First-principles data

PET-OMat-S (machine-learned potential) run on AlGa₄Sb₃Se₃ in Pmm2 finished: ΔE_f = -0.3 eV per atom